Simulation summary

formula	space group	theory	number of electrons in occupied 4d states per Ag atom	mean energy of the filled silver 4d states measured from the valence band edge [eV]	number of electrons in occupied 4p states per Se atom	mean energy of the filled selenium 4p states measured from the valence band edge [eV]	number of electrons in occupied 2p states per O atom	mean energy of the filled oxygen 2p states measured from the valence band edge [eV]
Ag2 O5 Se1	#58	DFT-r2SCAN	9.4	-3.13	1.4	-6.95	4.9	-3.90